## c-elemental silicon, Fe–B complex (Fe_i–B_Si), charge 0, spin 3/2, about C3v symmetry, nucleus: Si with 4 Si at 2.35 to 2.36 Å, 4.62 Å from the atom with the most spin, mean of 3 alike
r²SCAN on HSE06 geometries results
remark: the isotropic part lacks core polarization
²⁹Si a_iso: -4.40 MHz
A_dip(²⁹Si) (A∥ = A_iso + 2A_dip): -0.57 MHz